First-principles data

compound, case, functional, remark, enthalpy of mixing from the two-dimensional end members As2Se3 and As2S3 of the same structure type [meV per atom]
As4SeS5, atomically thin sheet, DFT-PBEsol, doubtful: it includes the strain energy of another functional's geometry, -7.332
As4Se3S3, sheet, MACE-MPA-0 (machine-learned potential), -, 7.631